PBE+D3(BJ) predicts that TaWSSe3 [P3m1] has a bulk modulus B_0 of 56 GPa.

MACE-MPA-0 (machine-learned potential) gives ordered Cd0.5Hg0.5Se [P-4m2] a bulk modulus B_0 of 39 GPa.

r²SCAN gives Au3NbSe4 [P-43m] a bulk modulus B_0 of 34 GPa.

PET-MAD-S 1.6 (machine-learned potential) predicts that HgS2 [Pa-3] (remark: doubtful: the cell is unstable against strain in DFT) has a bulk modulus B_0 of 50 GPa.

Experiment gives Sn (Fd-3m) a bulk modulus of 42.5 GPa (semiconducting form). SevenNet-0 (machine-learned potential) gives α-Sn [Fd-3m] a bulk modulus B_0 of 37 GPa.

MACE-MPA-0 (machine-learned potential) predicts that NaMnF3 [Pm-3m] has a bulk modulus B_0 of 62 GPa.

r²SCAN+SOC gives Al4PN3 [P-43m] a bulk modulus B_0 of 162 GPa.

SevenNet-l3i5 (machine-learned potential) gives ordered Ta0.5Nb0.5N [P321] a bulk modulus B_0 of 270 GPa.